Computed values

[r²SCAN] a-InGaO (In:Ga = 2:1), In atom (bonded to 5 O at 2.10 to 2.17 Å), defect-free, quenched sample 7 (remark: such values missed their lab check, which had only other elements; a learned potential made the glass): quadrupole coupling C_Q of ¹¹⁵In = 220 MHz, field-gradient asymmetry η = 0.30